Simulation summary

r²SCAN+rVV10 predicts that bis(ethylcyclopentadienyl)ruthenium adsorbed on a full inhibitor layer of butanal (bound by butanal + H* → C4H9O*; 3.0 per nm²), less one molecule per cell, on hydroxylated monoclinic ZrO2(-111), with 4.5 bridging OH per nm² (1.33 nm² cell) has a minimum H(molecule)–Zr(surface) distance of 2.62 Å, a vertical distance of the precursor's Ru above the undisturbed layer's highest heavy atom of -0.2 Å and a net Bader charge of the adsorbed molecule of 0.03 e.